DFT results

Fm-3m Cs2PtCl6(110) on P21/m HfS3(001) was studied in r2SCAN+rVV10, where its work of separation equals 0.186 J/m², its shortest distance across equals 3.46 Å and its interface dipole equals 0.134 eV.

Within r2SCAN+rVV10, 2L-W2FeCl10 is found to have a work of separation of 0.220 J/m², a shear stiffness of 10.5 GPa/nm and a gap between the layers' outermost nuclei of 2.56 Å.